Calculated properties

rVV10 predicts that MnCo2Ga3 (P4/mmm, tetragonal) has a density of states N(E) averaged over approximately EF ± 0.2 eV of 0.444 states/eV per atom, a spin polarisation of the electronic states near the Fermi level of -9.32 % and a highest spin moment of any atom of 2.492 Bohr magnetons.

WC predicts that TaRh3 (P63/mmc, hexagonal) has a density of states N(E) averaged over approximately EF ± 0.2 eV of 0.666 states/eV per atom.

MGGAC predicts that HfTiZr4Si4 (P4/m, tetragonal) (-2% biaxial strain in the (001) plane) has a density of states N(E) averaged over approximately EF ± 0.2 eV of 0.831 states/eV per atom.

HSE06 hybrid DFT gives Mo7RhNi2 (P3m1, trigonal) a density of states N(E) averaged over approximately EF ± 0.2 eV of 0.729 states/eV per atom.

AM05 predicts that Cs2CrClBr5 (I4mm, tetragonal) (-1.2% biaxial strain in the (001) plane) has a density of states N(E) averaged over approximately EF ± 0.2 eV of 0.911 states/eV per atom, a spin polarisation of the electronic states near the Fermi level of 75.06 % and a highest spin moment of any atom of 2.454 Bohr magnetons.

mBEEF predicts that PdCuSn4 (P4/mmm) (+1.5% uniaxial strain along [001]) has a density of states N(E) averaged over approximately EF ± 0.2 eV of 0.321 states/eV per atom.

r2SCAN meta-GGA gives CdPt5Pd2 (I4/mmm, tetragonal) a density of states N(E) averaged over approximately EF ± 0.2 eV of 1.113 states/eV per atom.

HSE06 hybrid DFT predicts that SnAu2SbBi2 (Cm, monoclinic) (remark: doubtful: it relaxed to a cell whose proportions differ from the given one's by over 8%) has a density of states N(E) averaged over approximately EF ± 0.2 eV of 0.286 states/eV per atom.

r2SCAN+SOC predicts that Sr3CaO (Pm-3m, cubic) has a density of states N(E) averaged over approximately EF ± 0.2 eV of 0.507 states/eV per atom.

DFT-LDA gives Y3Tl (Pm-3m, cubic) (+1.5% biaxial strain in the (111) plane) a density of states N(E) averaged over approximately EF ± 0.2 eV of 1.373 states/eV per atom, a mean carrier speed at the Fermi energy of 2.427 10⁵ m/s, an energy relative to the unstrained structure of 4.021 meV per atom and an average in-plane stress (tensile positive) of 1.591 GPa.

MGGAC predicts that ScOs2Ge2 (I4/mmm, tetragonal) has a density of states N(E) averaged over approximately EF ± 0.2 eV of 0.689 states/eV per atom.

r2SCAN meta-GGA predicts that Co2Cu7 (P-31m, trigonal) (on the lattice of Co2Pt7) has a density of states N(E) averaged over approximately EF ± 0.2 eV of 0.576 states/eV per atom, a spin polarisation of the electronic states near the Fermi level of -51.48 % and a highest spin moment of any atom of 1.998 Bohr magnetons.